Calculated properties

2H-WS<sub>2</sub>, nearest-neighbor V<sub>W</sub>–Cl<sub>S</sub> pair | HSE (remark: v_W(-3) may not be converged) | association energy for Fermi level at the conduction band minimum (positive means attraction) 2.52 eV
Ge, Sn migration by the interstitial mechanism, diamond-cubic, charge 0 | r²SCAN (remark: The lowest form's or the saddle's largest moves, in the smaller cell and then in HSE06, add up to over 0.8 Å, so HSE06's value is less sure) | E<sub>mig</sub> for diffusion in three dimensions 1.02 eV